Calculated properties

- La2Pd4Al3Si (P-4m2, #115), neutral Al-on-La antisite defect (Al_La), 30-atom cell: AM05 density of states within about 0.4 eV of the Fermi energy 0.588 states/eV per atom
- Sn2Pt3S3Se7 (P3m1, #156), neutral Se vacancy (V_Se) (site 3 of 7), 45-atom cell: rVV10 density of states within about 0.4 eV of the Fermi energy 0.206 states/eV per atom
- LaCo2Pt3 (Cmmm): HSE06 density of states within about 0.4 eV of the Fermi energy 0.349 states/eV per atom, near-EF spin polarization -36.55 %, largest atomic spin magnetic moment 2.318 μ_B
- AuCu2SbS4 (I-42m): PBEsol density of states within about 0.4 eV of the Fermi energy 0.330 states/eV per atom
- Sr2Cu3Al6 (P31m), neutral Al-on-Cu antisite, 33-atom cell: r²SCAN+rVV10 density of states within about 0.4 eV of the Fermi energy 0.398 states/eV per atom
- TaSe2 (P-6m2): BEEF-vdW density of states within about 0.4 eV of the Fermi energy 0.671 states/eV per atom
- ZrNi6Si4 (P-6m2, #187), Sn dopant on a Si site (Sn_Si) (6-fold site), 1 in 12: HSE06 density of states within about 0.4 eV of the Fermi energy 0.351 states/eV per atom
- Fe5Co2Pd2Ni (P4/mmm, #123), Mn dopant on a Fe site (Mn_Fe) (next to 4 Co, 4 Fe and 4 Pd), 20% Mn: PBEsol density of states within about 0.4 eV of the Fermi energy 0.902 states/eV per atom, near-EF spin polarization -35.80 %, net μ_spin per cell 19.07 μ_B, largest atomic spin magnetic moment 3.313 μ_B
- Nb2VMo (Fm-3m, #225), neutral Nb-on-Mo antisite defect (Nb_Mo), 32-atom cell: LDA density of states within about 0.4 eV of the Fermi energy 1.286 states/eV per atom
- Hf2VRh5 (Pbam, #55): HISS density of states within about 0.4 eV of the Fermi energy 0.405 states/eV per atom
- Mg2NbRh4In (P4/mmm, #123), neutral In-on-Nb antisite defect (In_Nb), 32-atom cell: SOGGA density of states within about 0.4 eV of the Fermi energy 0.276 states/eV per atom
- Bi2Te3-type diindium tritelluride, Au dopant on an In site (Au_In), 12.5% Au: rev-vdW-DF2 density of states within about 0.4 eV of the Fermi energy 0.408 states/eV per atom